{"formula": "ordered CuGa0.75Al0.25Se2", "sg": "P1", "xc": "PBEsol", "calculated widest gap near the Fermi level [eV]": 0.308, "calculated gap between filled and empty levels [eV]": 0.308}
{"formula": "magnesium germanium diphosphide (MgGeP2)", "sg": "I-42d", "case": "W atom occupying a Mg lattice site, with 12.5% tungsten", "xc": "LDA", "calculated widest gap near the Fermi level [eV]": 0.389, "calculated gap between filled and empty levels [eV]": 0.094, "expt.": "undoped MgGeP2 (sphalerite, F-43m): band gap 2.0 eV"}
{"formula": "In2AlP3", "sg": "Pm", "xc": "HSE06", "calculated widest gap near the Fermi level [eV]": 2.104, "calculated gap between filled and empty levels [eV]": 2.104}
{"formula": "CdZn2SeTe2", "sg": "Cm", "xc": "PBEsol+D3", "calculated widest gap near the Fermi level [eV]": 0.782, "calculated gap between filled and empty levels [eV]": 0.782}
{"formula": "cubic tin(IV) oxide", "sg": "Pa-3", "case": "P atom occupying a Sn lattice site, 1-in-8 replacement", "xc": "HSE06", "calculated widest gap near the Fermi level [eV]": 1.868, "calculated gap between filled and empty levels [eV]": 0.000, "expt.": "SnO2 (phase not stated): band gap 3.5 eV (approximate value, undoped n-type)"}
{"formula": "CaBiS2Br", "sg": "C2/m", "xc": "optB88-vdW", "calculated widest gap near the Fermi level [eV]": 1.930, "calculated gap between filled and empty levels [eV]": 1.930}
{"formula": "Bi2Al4O9", "sg": "Pbam", "case": "Ga substituting for Al (6-fold site), 1 in 8", "xc": "LMBJ", "calculated widest gap near the Fermi level [eV]": 4.286, "calculated gap between filled and empty levels [eV]": 4.286}
{"formula": "ordered Sn0.125Ge0.25Si0.625", "sg": "Amm2", "case": "Sb atom occupying a Sn lattice site, with 12.5% antimony", "xc": "LDA", "calculated widest gap near the Fermi level [eV]": 0.225, "calculated gap between filled and empty levels [eV]": 0.000}
{"formula": "Cs2HgSnTe4", "sg": "I-42m", "xc": "rMS-RPBEl", "calculated widest gap near the Fermi level [eV]": 0.965, "calculated gap between filled and empty levels [eV]": 0.965}
{"formula": "ordered Cd0.75Zn0.25S", "sg": "Amm2", "xc": "r2SCAN+SOC", "calculated widest gap near the Fermi level [eV]": 1.635, "calculated gap between filled and empty levels [eV]": 1.635}
{"formula": "alpha-germanium(II) sulfide", "case": "Sn atom occupying a Ge lattice site, 1-in-16 replacement", "xc": "HSE06", "calculated widest gap near the Fermi level [eV]": 1.675, "calculated gap between filled and empty levels [eV]": 1.675, "expt.": "undoped GeS (Pnma): band gap 1.6 eV"}
{"formula": "Ca6SnO8", "sg": "Fm-3m", "xc": "sX-LDA", "calculated widest gap near the Fermi level [eV]": 4.459, "calculated gap between filled and empty levels [eV]": 4.459}